C11b CuZr2 was studied in phonons alone in r2SCAN, at 300 K, where its mean free path of electrons at 300 K equals 5.7 nm.
Within phonons alone in PBEsol, at 300 K, In6Zn3Pt2Ba (P6/mmm) is found to have a mean free path of electrons at 300 K of 13.1 nm.
Within phonons alone in PBEsol, at 300 K, Ba2Cd2I (P63/mmc) is found to have a mean free path of electrons at 300 K of 6.3 nm.
Within phonons alone in PBEsol, at 300 K, rock-salt LaSe (Fm-3m) is found to have a mean free path of electrons at 300 K of 7.2 nm.